DFT results

crystal  space group  case  functional  static permittivity, as AMSET was given it  polar phonon's effective energy [meV]
AgHgSI  P212121  -  phonons at Γ and the response to a field (r²SCAN)  11.1  9
AgGaTe2 (silver gallium ditelluride)  I-42d  -  phonons at Γ and the response to a field (r²SCAN)  12.3  22
Zn2SiSe4  I-4  temperature: 600, bands: hse06, carriers: holes, doping: 19  phonons at Γ and the response to a field (r²SCAN+rVV10)  9.4  29
Ac3InS6  Cmc21  -  phonons at Γ and the response to a field (r²SCAN+rVV10)  11.9  33